## MgHgZn2Se4 (space group P-4m2), -3% biaxial strain in the (001) plane
r2SCAN50 results
remark: doubtful: differences from other cells or methods may come from unequal k-meshes, smearings or other settings
calculated band gap: 4.03 eV